Simulation summary

At the r2SCAN+rVV10 level, WTe2 (No. 187) (absolute temperature 600 K) shows a lattice thermal conductivity of 9.5 W/(m K), a κL (isotopically pure) of 9.6 W/(m K), a lattice thermal conductivity including grain-boundary scattering (100 nm grains) of 5.3 W/(m K), a lattice component of thermal diffusivity of 6.1 mm²/s, a volumetric heat capacity at constant volume of 1.56 MJ/(m³ K) and a heat-capacity-weighted relative anharmonic linewidth (% of phonon frequency) of 0.80.